Task: estimate the PW91 result for a freestanding sheet of WS2 (uniaxially strained in-plane by +2%, normal to a shortest lattice vector).
Answer: electron affinity 4.1 eV

Task: estimate the DFT-PBEsol result for a freestanding sheet of Hf2TiS6 (ε_biax = -1.5% in plane).
Answer: electron affinity 5.6 eV

Task: estimate the DFT-PBEsol result for a freestanding sheet of ordered Ge0.5Sn0.5Se2 (fixed ZrSnSe4 cell).
Answer: electron affinity 5.7 eV

Q: What does DFT (r2SCAN) give for a freestanding sheet of Bi2SSe2?
A: The electron affinity is 5.1 eV.

Q: What does DFT-PBE give for a sheet of Bi2Se3?
A: The electron affinity is 5.1 eV.

Task: estimate the DFT (r2SCAN) result for a sheet of Pt2SSe3 (remark: doubtful).
Answer: electron affinity 4.3 eV

Task: estimate the DFT (LDA) result for a freestanding sheet of GeSe (ε_biax = +1.5% in plane).
Answer: electron affinity 3.7 eV

Q: What does hybrid DFT (HSE06) give for a freestanding sheet of GeS?
A: The electron affinity is 3.1 eV.

Task: estimate the PBE+D3 result for a sheet of As2SeS2.
Answer: electron affinity 3.7 eV

Q: What does DFT (r2SCAN) give for a sheet of Sb2AsPSe8?
A: The electron affinity is 4.7 eV.

Q: What does DFT-PBEsol give for a freestanding sheet of InS (uniaxially strained in-plane by +0.8%, normal to a shortest lattice vector)?
A: The electron affinity is 4.5 eV.

Task: estimate the DFT-PBE result for a freestanding sheet of ordered W0.5Mo0.5Se2 (ε_biax = -2% in plane).
Answer: electron affinity 3.7 eV

Task: estimate the DFT-PBE result for a freestanding sheet of BiNbS2Se2.
Answer: electron affinity 5.3 eV

Q: What does optB88-vdW give for a freestanding sheet of ordered MoTe1.5S0.5 (ε_biax = +2.4% in plane) (remark: doubtful)?
A: The electron affinity is 4.2 eV.

Q: What does HSE06@PBE give for a freestanding sheet of BiSbSe3 (remark: doubtful)?
A: The electron affinity is 4.8 eV.

Task: estimate the WC result for a sheet of CoCl2 (+4% uniaxial strain along a shortest lattice vector, other dimensions held).
Answer: electron affinity 6.1 eV

Q: What does SCAN give for a sheet of SnGeBi4Se8 (-1.2% biaxial strain in its plane) (remark: doubtful)?
A: The electron affinity is 5.6 eV.

Task: estimate the DFT-PBEsol result for a freestanding sheet of ordered W0.5Mo0.5S2 (+1.5% in-plane uniaxial strain perpendicular to the shortest lattice vector, other dimensions fixed).
Answer: electron affinity 4.1 eV

Q: What does DFT-PBE give for a freestanding sheet of GaSe?
A: The electron affinity is 4.0 eV.

Q: What does rev-vdW-DF2 give for a freestanding sheet of SnSc2Se4 (remark: doubtful)?
A: The electron affinity is 5.1 eV.

Q: What does DFT-PBE give for a freestanding sheet of WSe2 (ε_biax = +2% in plane)?
A: The electron affinity is 3.9 eV.

Task: estimate the HSE03 result for a freestanding sheet of AsSbSe2Te.
Answer: electron affinity 4.7 eV

Q: What does DFT (r2SCAN) give for a sheet of SnO?
A: The electron affinity is 2.4 eV.

Task: estimate the MS2 result for a freestanding sheet of Bi2ScSbTe6 (remark: doubtful).
Answer: electron affinity 4.6 eV